| Formula | Space group | System | Method | Remark | Result |
|---|---|---|---|---|---|
| zinc-blende indium monophosphide | - | indium-site osmium, net spin 0 μB at charge +1 and 1 μB at charge 0 | hybrid DFT (HSE06) | such values missed their lab check | lattice relaxation energy in charge state +1, starting from the relaxed structure of charge state 0 0.18 eV; electron–phonon coupling strength (Huang–Rhys factor) in charge state +1, from the geometry of charge state 0 11; ħΩ (charge +1, +1/0 configuration coordinate) 14 meV; lattice relaxation energy in charge state 0, starting from the relaxed structure of charge state +1 0.18 eV; electron–phonon coupling strength (Huang–Rhys factor) in charge state 0, from the geometry of charge state +1 11; ħΩ (charge 0, +1/0 configuration coordinate) 15 meV |
| wurtzite gallium mononitride | - | pair made of nitrogen-site fluorine and gallium-site germanium, net spin 1 μB at charge +2 and 0 μB at charge +1 | hybrid DFT (HSE06) | one charge is never the lowest (negative U); the pair isn't bound at some charges; such values missed their lab check | lattice relaxation energy in charge state +2, starting from the relaxed structure of charge state +1 0.99 eV; electron–phonon coupling strength (Huang–Rhys factor) in charge state +2, from the geometry of charge state +1 29; ħΩ (charge +2, +2/+1 configuration coordinate) 31 meV; lattice relaxation energy in charge state +1, starting from the relaxed structure of charge state +2 1.01 eV; electron–phonon coupling strength (Huang–Rhys factor) in charge state +1, from the geometry of charge state +2 29; ħΩ (charge +1, +2/+1 configuration coordinate) 32 meV |
| A-lanthanum sesquioxide | - | lanthanum-site vanadium, net spin 2 μB at charge 0 and 3 μB at charge -1 | DFT (r2SCAN) | from an extrapolated curve; such values missed their lab check | lattice relaxation energy in charge state -1, starting from the relaxed structure of charge state 0 1.20 eV |
| 4H-carborundum | - | pair made of silicon-site germanium and an interstitial hydrogen atom, on the quasi-cubic site of Si, net spin 0 μB at charge +1 and 1 μB at charge 0, in a metastable form at charge +1 | DD-r2SCAN | one charge is never the lowest (negative U); from an extrapolated curve; such values missed their lab check | lattice relaxation energy in charge state 0, starting from the relaxed structure of charge state +1 1.63 eV |
| alpha-Al2O3 | R-3c | Si on Al's site next to interstitial H, net spin 0 μB at charge +2 and 1 μB at charge +1 | DD-r2SCAN | it has rearranged away from the named sites; one charge is never the lowest (negative U); the pair isn't bound at some charges; such values missed their lab check | lattice relaxation energy in charge state +2, starting from the relaxed structure of charge state +1 4.68 eV |
| low quartz (silicon(IV) oxide) | - | pair made of oxygen-site carbon and an interstitial lithium atom, net spin 2 μB at charge +1 and 1 μB at charge 0, in a metastable form at charge +1 | HISS | the pair isn't bound at some charges; such values missed their lab check | lattice relaxation energy in charge state +1, starting from the relaxed structure of charge state 0 1.49 eV; electron–phonon coupling strength (Huang–Rhys factor) in charge state +1, from the geometry of charge state 0 27; ħΩ (charge +1, +1/0 configuration coordinate) 48 meV; lattice relaxation energy in charge state 0, starting from the relaxed structure of charge state +1 1.58 eV; electron–phonon coupling strength (Huang–Rhys factor) in charge state 0, from the geometry of charge state +1 25; ħΩ (charge 0, +1/0 configuration coordinate) 55 meV |
| zinc-blende gallium monoarsenide | - | gallium-site rhodium, net spin 1 μB at charge +1 and 2 μB at charge 0 | DD-r2SCAN | the spin is unsure; such values missed their lab check | lattice relaxation energy in charge state +1, starting from the relaxed structure of charge state 0 0.12 eV; electron–phonon coupling strength (Huang–Rhys factor) in charge state +1, from the geometry of charge state 0 8.6; ħΩ (charge +1, +1/0 configuration coordinate) 13 meV; lattice relaxation energy in charge state 0, starting from the relaxed structure of charge state +1 0.13 eV; electron–phonon coupling strength (Huang–Rhys factor) in charge state 0, from the geometry of charge state +1 8.8; ħΩ (charge 0, +1/0 configuration coordinate) 14 meV |
| monoclinic HfO2 | P21/c | Nb on Hf's site next to Si on Hf's site, net spin 1 μB at charge 0 and 2 μB at charge -1, in a metastable form at charge -1 | DFT (r2SCAN) | such values missed their lab check | lattice relaxation energy in charge state 0, starting from the relaxed structure of charge state -1 0.80 eV; electron–phonon coupling strength (Huang–Rhys factor) in charge state 0, from the geometry of charge state -1 15; ħΩ (charge 0, 0/-1 configuration coordinate) 44 meV; ħΩ (charge -1, 0/-1 configuration coordinate) 41 meV |